Simulation summary

Compound  Symmetry  System  Functional  Result
NbCuLiBr7  C2  gap: HSE06, wavelength: 589, thickness: 500  r²SCAN+rVV10  computed Kane energy at the minimum direct band gap 0.01 eV
MgK2Br4  I4/mmm  -  r2SCAN  computed lowest direct bandgap 4.79 eV